- low-density a-InGaZnO4 (ρ = 5.24 g/cm³), O atom (bonded to 3 Ga; 3.66 Å from the defect) at interstitial H (charge -1; as H on metal; nearest metals Ga at 1.5 Å, Zn at 2.7 Å, Ga at 2.8 Å, Ga at 3.0 Å and In at 3.0 Å): HSE06 on r2SCAN geometries (remark: such values missed their lab check; a learned potential made the glass; usually not the lowest form at this charge) ¹⁷O NMR quadrupolar coupling parameter C_Q 6.29 MHz